AsRuSe (space group Pc), carriers: holes, per-atom: 0.1 by PBEsol => T_c at a hole doping level of 0.1 per atom 7.2 K, superconducting T_c from an anisotropic calculation at a hole concentration of 0.1 per atom 7.8 K, EPC constant λ for p-type doping of 0.1 holes/atom 0.71, ω_log at 0.1 holes/atom 18.0 meV
chalcopyrite BeN2Si, carriers: holes, per-atom: 0.1 by PBEsol => T_c at a hole doping level of 0.1 per atom 17.3 K, superconducting T_c from an anisotropic calculation at a hole concentration of 0.1 per atom 18.6 K, EPC constant λ for p-type doping of 0.1 holes/atom 0.66, ω_log at 0.1 holes/atom 52.8 meV